compound  symmetry  theory  remark  E_mix (ref. Co4N and Pd4N, both Pm-3m) [meV/atom]
Co2NPd2  P4/mmm  PBE  doubtful: the cell and its end members may not have kept one structure  -24.80